We ran DFT-r2SCAN on the (100) surface of CaNi4Sb2 in P42/mnm (3.8 Å film) and found that its work function φ is 4.52 eV.

When the point defect Cd_{B} in c-boron nitride (1 in 27) is calculated with DFT-HSE06 (remark: doubtful: it includes the strain energy of another functional's geometry), the substitution energy is 13.65 eV.

We ran LAK on the neutral point defect Hf_{Pt} in HfPtSi2 in No. 31 (32-atom cell) and found that its density of states within about 0.4 eV of the Fermi energy is 0.306 states/eV per atom.

When YSc3Si6Ge6 in No. 8 is calculated with DFT-r2SCAN, the theoretical band gap is 0.00 eV.

We ran DFT (LDA) on a neutral Sn vacancy in MgAgSn in I4/mmm (30-atom cell) and found that its density of states within about 0.4 eV of the Fermi energy is 0.369 states/eV per atom.

We ran BEEF-vdW on a (100) slab of Au2Cu13 in No. 2 (10.7 Å film) and found that its work function φ is 4.66 eV.

When a (001) slab of Y3Co in No. 62 (12.3 Å film) is calculated with r2SCAN+rVV10, the density of states within about 0.2 eV of the Fermi energy is 1.248 states/eV per atom.

When a (0001) slab of D019 MoIr3 (8.7 Å film) is calculated with r2SCAN+SOC, the surface energy σ is 2.71 J/m^2.